Calculations on diffusion of the pair of substitutional Ti and a vacancy on Al sites along the coincidence interface of Al3Sc(111) with Ti-terminated TiN(111) (matched at 1:4 surface cells, rotated by 0°, TiN strained by -3.4% and -3.4%) with GGA-PBEsol (remark: the same calculation in r2SCAN missed its lab check; an idealized interface; not relaxed in its magnetic state) yield an Em along [10-1] of 1.24 eV, an Em along [-12-1] of 1.24 eV, a lowest-direction migration energy relative to bulk of 0.15 eV and a migration barrier in the easiest direction minus the bulk's, plus the segregation energy of 0.36 eV.
With RPBE on r2SCAN geometries, we obtain for nickel diffusion via vacancies in niobium diboride (No. 191) (substituting for Nb, as a complex with a vacant Nb site) (remark: not checked against measurements; activation energies built on it missed their lab check) a migration barrier within the (001) plane of 4.57 eV, an upper bound on the barrier to 3D long-range migration, Em of 7.11 eV and a highest transition-state energy among the impurity hops, referenced to the ground-state impurity–vacancy complex of 4.57 eV.
Calculations on diffusion of interstitial carbon in aluminium arsenide (path: the lowest for long-range travel, charge -2) with r2SCAN meta-GGA (remark: not checked against measurements) yield a migration barrier Em of 0.92 eV.
With optB86b-vdW on r2SCAN geometries, we obtain for lanthanum diffusion via vacancies in rhodium aluminide (No. 221) (substituting for Rh, as a complex with a vacant Rh site) (remark: not checked against measurements; an upper bound; activation energies built on it missed their lab check) an activation energy for migration in three dimensions of 3.21 eV and a highest transition-state energy among the impurity hops, referenced to the ground-state impurity–vacancy complex of 0.57 eV.
With RPBE on r2SCAN geometries, we obtain for Y migration by the vacancy mechanism in NbN (P-6m2) (on Nb's site, paired with a vacancy of Nb) (remark: not checked against measurements; activation energies built on it missed their lab check) a migration barrier within the (001) plane of 2.94 eV, an upper bound on the barrier to 3D long-range migration, Em of 3.18 eV and a highest transition-state energy among the impurity hops, referenced to the ground-state impurity–vacancy complex of 1.54 eV.
With r2SCAN meta-GGA, we obtain for Au migration by the interstitial mechanism in anatase TiO2 (I41/amd) (path: the lowest for long-range travel, charge +1) (remark: not checked against measurements) a migration barrier Em of 1.05 eV, a pressure derivative of the migration barrier, dE_m/dP of 2.9 Å³, a rate of change of the diffusion barrier with equibiaxial tensile strain in the (001) plane of -73 meV/%, a smallest signed change in migration barrier per unit tensile strain over all orientations, uniaxial stress along [100] of -168 meV/% and a maximum strain derivative of the migration barrier over orientations, uniaxial stress along [100] (tensile strain positive) of 109 meV/%.
With optB86b-vdW on r2SCAN geometries, we obtain for diffusion of interstitial chromium in nickel disilicide (No. 225) (remark: not checked against measurements) an activation energy for migration in three dimensions of 4.55 eV and a solution energy at the highest saddle point, relative to bulk Cr of 4.52 eV.
Calculations on diffusion of interstitial germanium in molybdenum monocarbide (No. 187) with r2SCAN meta-GGA (remark: not checked against measurements) yield a migration barrier within the (001) plane of 1.63 eV, an upper bound on the barrier to 3D long-range migration, Em of 4.53 eV, a solution energy at the highest saddle point, relative to bulk Ge of 8.83 eV, a relative energy of the true interstitial configuration, referenced to the most stable configuration with the atom on a host site of 0.64 eV and a migration barrier for purely interstitial diffusion, without occupying a host lattice site of 3.86 eV.
Calculations on Au migration by the interstitial mechanism in HfC (Fm-3m) with RPBE on r2SCAN geometries (remark: not checked against measurements) yield an activation energy for migration in three dimensions of 3.18 eV, a solution energy at the highest saddle point, relative to bulk Au of 10.67 eV, a relative energy of the true interstitial configuration, referenced to the most stable configuration with the atom on a host site of 2.42 eV and a migration barrier for purely interstitial diffusion, without occupying a host lattice site of 0.76 eV.
Calculations on diffusion of interstitial germanium in tantalum mononitride (No. 189) with r2SCAN meta-GGA (remark: not checked against measurements) yield an Em along [001] of 4.07 eV, an upper bound on the barrier to 3D long-range migration, Em of 4.24 eV, a relative energy of the true interstitial configuration, referenced to the most stable configuration with the atom on a host site of 2.54 eV and a migration barrier for purely interstitial diffusion, without occupying a host lattice site of 1.70 eV.
With HSE06 hybrid DFT, we obtain for diffusion of interstitial fluorine in rhombohedral perovskite lanthanum aluminum oxide (path: the lowest for long-range travel within one plane, charge +1) (remark: depends on the cell's size; not checked against measurements) a migration barrier Em of 2.37 eV.
With r2SCAN meta-GGA, we obtain for diffusion of the interstitial B in bulk L12 Al3Sc (remark: not checked against measurements) a migration activation energy of 1.74 eV.